Computed values

Compound & Symmetry & Case & Theory & Density of states within about 0.2 eV of the Fermi level [states/eV per atom] \\
\hline
RhPdZnAl & P4mm, no. 99 & (110)-oriented surface, 8.5 Å thick film & r2SCAN meta-GGA & 0.333 \\
HfTiAg$_{2}$ & P4mm, no. 99 & (110)-oriented surface, 9.4 Å thick film & mTASK & 0.663 \\